We ran ωB97M-V//ωB97X-D3(BJ) on gaseous PH2(NiPr2) (name: (diisopropylamino)phosphine) and found that its N(2p) character of the hole left by vertical ionisation is 68 %, its C(2p) character of the hole left by vertical ionisation is 15 %, its H(1s) character of the hole left by vertical ionisation is 12 % and its r_rms of the orbital vacated on vertical ionisation is 1.7 Å.